With DFT (PBEsol), we obtain for Ag1 Cu2 S8 Sn3 (space group #166) (remark: without LO-TO splitting) a top optical phonon of 358 cm-1.
Calculations on Ba1 S4 Sr1 Ti1 (space group #11) with PET-MAD-S 1.6 (machine-learned potential) (remark: without LO-TO splitting) yield a top optical phonon of 460 cm-1.
With PET-OMAD-S (machine-learned potential), we obtain for As1 Ga1 In5 N5 (space group #156) (remark: without LO-TO splitting) a top optical phonon of 602 cm-1.
Calculations on C₁₀H₈BI₂N₂ (space group #2) with BEEF-vdW (remark: without LO-TO splitting) yield a top optical phonon of 3180 cm-1.
Calculations on Co1 Pt3 (space group #129) with EAM (force field) (remark: without LO-TO splitting) yield a top optical phonon of 269 cm-1.
Calculations on YLa2O4Cl (space group P4/mmm) with SevenNet-l3i5 (machine-learned potential) (remark: without LO-TO splitting) yield a top optical phonon of 529 cm-1.
Calculations on ordered Ba₀.₂₅Sr₀.₂₅Ca₀.₅Se₂ (space group #89) with SevenNet-l3i5 (machine-learned potential) (remark: without LO-TO splitting) yield a top optical phonon of 208 cm-1.
Calculations on As4 Ga3 In3 P2 (space group #156) with PET-OMAD-S (machine-learned potential) (remark: without LO-TO splitting) yield a top optical phonon of 345 cm-1.
Calculations on Hf6 Ru1 Se1 Te1 (space group #174) with PET-OMat-S (machine-learned potential) (remark: without LO-TO splitting) yield a top optical phonon of 176 cm-1.
Calculations on Cr1 Ga1 Pt1 (space group #156) with HSE06 hybrid DFT (remark: without LO-TO splitting) yield a top optical phonon of 256 cm-1.
With SevenNet-0 (machine-learned potential), we obtain for B2 Co1 Fe2 (space group #127) (remark: doubtful: it relaxed to a cell whose proportions differ from the given one's by over 8%; without LO-TO splitting) a top optical phonon of 766 cm-1.
With r2SCAN meta-GGA, we obtain for Be1 Hg3 S4 (space group #38) (remark: without LO-TO splitting) a top optical phonon of 483 cm-1.
Calculations on Bi2Sb4O8BrCl (space group I4/mmm) with DFT (PBEsol) (remark: without LO-TO splitting) yield a top optical phonon of 514 cm-1.
With PET-OMAD-S (machine-learned potential), we obtain for Pd1 Pt1 Si1 (space group #62) (remark: without LO-TO splitting) a top optical phonon of 446 cm-1.
With PET-MAD-S 1.6 (machine-learned potential), we obtain for Mg2 Nb1 Sc2 (space group #139) (remark: without LO-TO splitting) a top optical phonon of 239 cm-1.
Calculations on C3S8 (space group P-1) (at 4.5 GPa) with r²SCAN+D3(BJ) (remark: without LO-TO splitting) yield a top optical phonon of 1456 cm-1.
With DFT (PBEsol), we obtain for Pb4GeS2Se3 (space group R-3m) (remark: without LO-TO splitting) a top optical phonon of 226 cm-1.
Calculations on Hg1 Pb2 Se1 Te2 (space group #44) with PET-MAD-S 1.6 (machine-learned potential) (remark: without LO-TO splitting) yield a top optical phonon of 110 cm-1.
Calculations on Co1 Fe1 Ni4 (space group #11) with EAM (force field) (remark: without LO-TO splitting) yield a top optical phonon of 316 cm-1.
With DFT (PBEsol), we obtain for Ge2 Pu1 (space group #191) (remark: not the ground state; without LO-TO splitting) a top optical phonon of 232 cm-1.
Calculations on Ti2MnPt2CuSn2 (space group P-4m2) with r2SCAN meta-GGA (remark: doubtful; without LO-TO splitting) yield a top optical phonon of 257 cm-1.
Calculations on Mo1 Rh8 (space group #139) with GFN1-xTB (tight binding) (remark: without LO-TO splitting) yield a top optical phonon of 194 cm-1.
With DFT (PBEsol), we obtain for KAu2AsO4 (space group I222) (remark: without LO-TO splitting) a top optical phonon of 695 cm-1.
Calculations on Hf2BiAs (space group R-3m) with HSE06 hybrid DFT (remark: without LO-TO splitting) yield a top optical phonon of 248 cm-1.